Simulation summary

a free-standing (111) film of 6 cation layers cut from monoclinic (P21/c) ZrO2, bare, doped with 1 Ti for Zr per 49 Å² cell, dopants in the outermost cation layer by r2SCAN+rVV10 (remark: not checked against measurements) → solution energy (taking up rutile TiO2 and giving off monoclinic ZrO2) 0.093 eV per Ti, change on doping in the vacuum-level step (face near the dopants minus far face) 0.30 eV
unsupported 6-cation-layer Hf0.5Zr0.5O2 (-111) slab cleaved from the monoclinic P21/c phase, Hf and Zr in alternate planes, with 2 H2O taken up on each face, doped with 1 Ti for Hf per 44 Å² cell, dopants in the outermost cation layer at the face with the higher vacuum level before doping by one-shot HSE06 on r2SCAN+rVV10 orbitals and geometries (remark: not checked against measurements) → solution energy (taking up rutile TiO2 and giving off monoclinic HfO2) 0.264 eV per Ti
unsupported 6-cation-layer HfO2 (111) slab cleaved from the monoclinic P21/c phase, clean surfaces, 1 substitutional Ti for Hf in a 49 Å² lateral cell, dopants in the outermost cation layer by one-shot HSE06 on r2SCAN+rVV10 orbitals and geometries (remark: not checked against measurements) → solution energy (taking up rutile TiO2 and giving off monoclinic HfO2) -0.027 eV per Ti